Computed values

Compound	Symmetry	Method	Largest spin moment on one atom [μB]
Mg5Ni3O8	R-3m	DFT (PBEsol)	1.529